Computed values

compound  space group  case  theory  density of states within about 0.2 eV of the Fermi level [states/eV per atom]
Zr3Nb2C5  I4/mmm  at 20 GPa  DFT (PBEsol)  0.287